Computed values

CuGaSe2(110) [I-42d] on top of Si(110) [Fd-3m]; r2SCAN+rVV10; work of separation: 2.05 J/m²; shortest distance across: 2.23 Å; interface dipole: -0.283 eV
LaRh2(100) [Fd-3m] on top of Zr5Ge3(10-10) [P63/mcm]; r2SCAN+rVV10; work of separation: 3.51 J/m²; shortest distance across: 2.42 Å; contact potential: 0.408 eV
TaTe4(100) [P4/mcc] on top of Ru(0001) [P63/mmc]; r2SCAN+rVV10; work of separation: 1.72 J/m²; shortest distance across: 2.53 Å; contact potential: -0.532 eV
GaAs(110) [F-43m] on top of MgO2H2(0001) [P-3m1], lattice match 2; r2SCAN+rVV10; work of separation: 0.212 J/m²; shortest distance across: 2.70 Å; interface dipole: 0.182 eV
B13C2(0001) [R-3m] on top of Ru(0001) [P63/mmc]; r2SCAN+rVV10; work of separation: 4.67 J/m²; shortest distance across: 2.06 Å; contact potential: -0.00873 eV
InTaO4(010) [P2/c] on top of HfO2(100) [Pca21]; r2SCAN+rVV10; work of separation: 2.67 J/m²; shortest distance across: 2.14 Å; interface dipole: -0.809 eV
Pr2O2S(0001) [P-3m1] on top of Ta3N5(001) [Cmcm]; r2SCAN+rVV10; work of separation: 1.64 J/m²; shortest distance across: 2.03 Å; interface dipole: -0.193 eV
Fm-3m Co2MnSi(111) on C2/m Ni3Sn4(20-1); r2SCAN+rVV10; work of separation: 3.68 J/m²; shortest distance across: 2.35 Å; contact potential: -0.397 eV